DFT results

bilayer calcium ruthenate (Ca₃Ru₂O₇) (Cmc2₁), (100) slab; r²SCAN+rVV10; workfunction 2.62 eV
Ag₄₅Bi₃₀As₂ (P1̄); r²SCAN+rVV10; E_f 0.03 eV per atom
MnP-type tungsten monophosphide; r²SCAN; E_f -0.39 eV per atom
Pt₅Te₆ (R3̄m); r²SCAN+D4; volumetric mass density 11.15 g cm⁻³; decomposition energy (negative if stable) 0 meV atom⁻¹; total DOS at the Fermi energy 0.35 per eV per atom
Ba₂PbHf₂O₇ (P4/nmm); r²SCAN; atomic volume 15.5 Å³ per atom
Zr₃AlO (Cmcm), (010) slab; r²SCAN; specific surface energy 1.59 J m⁻²
LiCrTe₂ (P3̄m1), (101̄2) slab; r²SCAN; specific surface energy 0.39 J m⁻²
Ta₃Cr₃N (Fd3̄m), (331) slab; r²SCAN; specific surface energy 2.86 J m⁻²
SrPbSiO₅ (C2/c); r²SCAN; volumetric mass density 6.09 g cm⁻³; decomposition energy (negative if stable) 21 meV atom⁻¹; cohesive energy per atom 5.32 eV per atom
magnesium selenide (MgSe) (Cmc2₁); r²SCAN; atomic volume 24.2 Å³ per atom
BaPtSb (P6̄m2), (101̄1) slab; the study of a molecule's splitting in DFT (RPBE, on a path from the gas that only a learned potential relaxed) (remark: on the Pt side of (10−11)); dissociative adsorption barrier of gas-phase O₂ (RPBE) 0.00 eV
SrPd5Si (P4/mmm); r²SCAN; volumetric mass density 8.98 g cm⁻³; decomposition energy (negative if stable) 106 meV atom⁻¹; cohesive energy per atom 4.39 eV per atom; total DOS at the Fermi energy 0.20 per eV per atom
KMgP (P4/nmm); r²SCAN; atomic volume 24.9 Å³ per atom
Ba5Sb2P (C2/c); r²SCAN+rVV10; atomic volume 42.4 Å³ per atom
YAlS₃ (C2/c), point defect Br(S); a hydrogen-like model (on r²SCAN+rVV10's band mass) (remark: a hydrogen-like estimate); HSE06 bromine donor ionization energy 0.08 eV; HSE06 energy separation between the deepest defect level and the nearest band edge 0.08 eV
Mg₂Sn₃O₈ (P4₃32); r²SCAN; shear modulus μ 53 GPa; modulus of elasticity 136 GPa